B3LYP-D4/C-PCM with no outer waters run on Ti(C4H3O5)(OH)3²⁻ (aq), distorted octahedral, singlet, ligand bound by 1 alcohol O and 2 carboxyl O; ligand, in any protonation state: L-malate finished: interatomic distance between Ti and the ligand's alcohol O = 1.914 Å, d_min(Ti–O_carboxyl) = 2.161 Å, longest bond distance between Ti and a carboxyl O of the ligand = 2.169 Å, d_min(Ti–OH) = 1.881 Å, longest Ti–O(hydroxo) distance = 1.895 Å